Calculated properties

Crystal; Case; Theory; Remark; Result
InGaZnO4 (amorphous, low density, 5.53 g/cm³); "O atom (bonded to 1 Ga and 2 Zn; 2.78 Å from the defect) at interstitial H (charge -1; as H on metal; nearest metals In at 1.7 Å, Ga at 2.9 Å, In at 2.9 Å, Ga at 3.4 Å and Ga at 3.5 Å)"; LAK on r²SCAN geometries; "such values missed their lab check; a learned potential made the glass; usually not the lowest form at this charge; includes a lasting rearrangement of the glass"; quadrupole coupling C_Q of ¹⁷O 5.56 MHz
amorphous In-Ga oxide (In:Ga = 1:2); O atom (bonded to 2 In and 2 Ga at 2.07 to 2.23 Å), defect-free, quenched sample 2; r²SCAN with semicore states; "such values missed their lab check; a learned potential made the glass; the sign means little, as η is near 1"; quadrupole coupling C_Q of ¹⁷O 1.88 MHz
a-InGaZnO (In:Ga:Zn = 5:1:3); "O atom (bonded to 2 In and 2 Zn; 3.12 Å from the defect) at an O vacancy (charge 0; the missing O was bonded to 1 Ga and 2 Zn; nearest metals Ga at 1.6 Å, Zn at 1.7 Å, Zn at 1.7 Å, Zn at 3.0 Å and Zn at 3.2 Å)"; LAK on r²SCAN geometries; "such values missed their lab check; a learned potential made the glass"; quadrupole coupling C_Q of ¹⁷O 3.50 MHz
amorphous In-Ga-Zn oxide (In:Ga:Zn = 1:2:1); "O atom (bonded to 3 Ga; 2.32 Å from the defect) at interstitial H (charge -1; as a hydroxyl; nearest metals In at 2.6 Å, Ga at 2.6 Å, In at 2.6 Å, Ga at 2.9 Å and Ga at 3.3 Å)"; HSE06 on r²SCAN geometries; "such values missed their lab check; a learned potential made the glass; metals trap two of the electrons, and in HSE06 such forms are almost never as stable as charge +1; includes a lasting rearrangement of the glass"; quadrupole coupling C_Q of ¹⁷O 6.15 MHz
amorphous In-Zn mixed oxide with a molar In-to-Zn ratio of 1:2; O atom (bonded to 1 In and 3 Zn at 1.89 to 2.20 Å), defect-free quenched configuration #2; LAK on r²SCAN geometries; "such values missed their lab check; a learned potential made the glass"; quadrupole coupling C_Q of ¹⁷O -2.07 MHz
a-InGaZnO (In:Ga:Zn = 4:1:1); "O atom (bonded to 4 In; 3.62 Å from the defect) at interstitial H (charge -1; as a hydroxyl; nearest metals In at 2.4 Å, Zn at 2.5 Å, In at 2.5 Å, In at 2.8 Å and In at 2.9 Å)"; LAK on r²SCAN geometries; "such values missed their lab check; a learned potential made the glass; metals trap two of the electrons, and in HSE06 such forms are almost never as stable as charge +1; includes a lasting rearrangement of the glass"; quadrupole coupling C_Q of ¹⁷O 2.49 MHz
amorphous In-Ga-Zn oxide (In:Ga:Zn = 4:2:3); "O atom (bonded to 2 In and 1 Ga; 4.00 Å from the defect) at an O vacancy (charge +2; the missing O was bonded to 2 In, 1 Ga and 1 Zn; nearest metals Zn at 2.0 Å, In at 2.3 Å, In at 2.4 Å, Ga at 2.5 Å and Ga at 2.7 Å)"; LAK on r²SCAN geometries; "such values missed their lab check; a learned potential made the glass"; quadrupole coupling C_Q of ¹⁷O 6.03 MHz
amorphous In-Ga mixed oxide with a molar In-to-Ga ratio of 2:1; "O atom (bonded to 1 In and 3 Ga; 3.96 Å from the defect) at interstitial H (charge -1; as H on metal; nearest metals In at 1.9 Å, In at 1.9 Å, Ga at 2.5 Å, Ga at 2.6 Å and In at 3.2 Å)"; LAK on r²SCAN geometries; "such values missed their lab check; a learned potential made the glass; usually not the lowest form at this charge; includes a lasting rearrangement of the glass"; quadrupole coupling C_Q of ¹⁷O 1.38 MHz
a-InGaZnO (In:Ga:Zn = 1:3:2); "O atom (bonded to 2 Ga and 1 Zn; 2.83 Å from the defect) at interstitial H (charge -1; as a hydroxyl; nearest metals Ga at 2.4 Å, Zn at 2.5 Å, In at 3.1 Å, Ga at 3.4 Å and Zn at 3.7 Å)"; DFT (r2SCAN); "such values missed their lab check; a learned potential made the glass; it may ionize in a larger cell; metals trap two of the electrons, and in HSE06 such forms are almost never as stable as charge +1"; "quadrupole coupling C_Q of ¹⁷O 5.09 MHz; field-gradient asymmetry η 0.82"
a-InGaZnO (In:Ga:Zn = 3:1:2); "O atom (bonded to 3 In and 1 Zn; 3.02 Å from the defect) at an O vacancy holding two H (charge 0; as two H on metals; the missing O was bonded to 2 In and 1 Ga; nearest metals In at 1.8 Å, Ga at 2.1 Å, In at 2.4 Å, Ga at 3.1 Å and Zn at 3.4 Å)"; HSE06 on r²SCAN geometries; "such values missed their lab check; a learned potential made the glass; includes a lasting rearrangement of the glass"; quadrupole coupling C_Q of ¹⁷O -2.77 MHz
amorphous In-Ga mixed oxide with a molar In-to-Ga ratio of 3:1; O atom (bonded to 3 In and 1 Ga at 1.86 to 2.30 Å), defect-free quenched configuration #4; r²SCAN with semicore states; "such values missed their lab check; a learned potential made the glass"; quadrupole coupling C_Q of ¹⁷O -2.30 MHz
amorphous In-Zn mixed oxide with a molar In-to-Zn ratio of 1:1; "O atom (bonded to 3 In; 2.98 Å from the defect) at an O vacancy holding one H (charge -1; as H on metal; the missing O was bonded to 4 In; nearest metals In at 1.9 Å, In at 2.1 Å, In at 2.3 Å, In at 2.6 Å and Zn at 3.1 Å)"; DFT (r2SCAN); "such values missed their lab check; a learned potential made the glass; it may ionize in a larger cell; metals trap two of the electrons, and in HSE06 such forms are almost never as stable as charge +1"; "quadrupole coupling C_Q of ¹⁷O -3.53 MHz; field-gradient asymmetry η 0.69"
a-InGaZnO (In:Ga:Zn = 2:1:1); "O atom (bonded to 3 In and 1 Zn; 3.87 Å from the defect) at an O vacancy holding two H (charge +2; as one H on metal and a hydroxyl; the missing O was bonded to 1 In, 1 Ga and 2 Zn; nearest metals In at 1.8 Å, Zn at 2.0 Å, Zn at 2.2 Å, Ga at 2.4 Å and Zn at 3.6 Å)"; DFT (r2SCAN); "such values missed their lab check; a learned potential made the glass"; "quadrupole coupling C_Q of ¹⁷O -3.28 MHz; field-gradient asymmetry η 0.54"
a-InGaZnO (In:Ga:Zn = 10:1:1); "O atom (bonded to 3 In; 3.55 Å from the defect) at an O vacancy holding one H (charge -1; as H on metal; the missing O was bonded to 3 In; nearest metals In at 2.1 Å, In at 2.2 Å, In at 2.4 Å, Ga at 2.9 Å and In at 3.5 Å)"; LAK on r²SCAN geometries; "such values missed their lab check; a learned potential made the glass; it may ionize in a larger cell; metals trap two of the electrons, and in HSE06 such forms are almost never as stable as charge +1; includes a lasting rearrangement of the glass"; quadrupole coupling C_Q of ¹⁷O 4.70 MHz
amorphous Ga-Zn mixed oxide with a molar Ga-to-Zn ratio of 5:1; "O atom (bonded to 3 Ga; 3.39 Å from the defect) (the lower in coupling of 2 such) at an O vacancy (charge +2; the missing O was bonded to 2 Ga and 1 Zn; nearest metals Ga at 2.0 Å, Zn at 2.4 Å, Ga at 2.9 Å, Ga at 3.0 Å and Ga at 3.1 Å)"; LAK on r²SCAN geometries; "such values missed their lab check; a learned potential made the glass; includes a lasting rearrangement of the glass"; quadrupole coupling C_Q of ¹⁷O 5.46 MHz
a-InGaZnO (In:Ga:Zn = 2:3:1); "O atom (bonded to 1 In and 2 Ga; 3.54 Å from the defect) at an O vacancy holding one H (charge +1; as H on metal; the missing O was bonded to 1 In and 2 Ga; nearest metals Ga at 2.0 Å, In at 2.0 Å, Ga at 2.4 Å, Ga at 3.5 Å and Zn at 3.5 Å)"; DFT (r2SCAN); "such values missed their lab check; a learned potential made the glass"; "quadrupole coupling C_Q of ¹⁷O 3.43 MHz; field-gradient asymmetry η 0.50"
amorphous In-Zn mixed oxide with a molar In-to-Zn ratio of 1:5; "O atom (bonded to 1 In and 3 Zn; 3.46 Å from the defect) at an O vacancy (charge +2; the missing O was bonded to 3 In and 2 Zn; nearest metals In at 2.5 Å, In at 2.5 Å, Zn at 2.5 Å, In at 2.6 Å and Zn at 2.7 Å)"; DFT (r2SCAN); "such values missed their lab check; a learned potential made the glass"; "quadrupole coupling C_Q of ¹⁷O -1.81 MHz; field-gradient asymmetry η 0.59"
a-InGaZnO (In:Ga:Zn = 5:1:6); "O atom (bonded to 1 In and 3 Zn; 3.38 Å from the defect) at an O vacancy (charge +2; the missing O was bonded to 1 In, 1 Ga and 2 Zn; nearest metals In at 2.2 Å, Zn at 2.6 Å, Zn at 2.8 Å, Ga at 2.9 Å and Zn at 3.0 Å)"; DFT (r2SCAN); "such values missed their lab check; a learned potential made the glass; the structure isn't a minimum in HSE06"; "quadrupole coupling C_Q of ¹⁷O 1.78 MHz; field-gradient asymmetry η 0.89"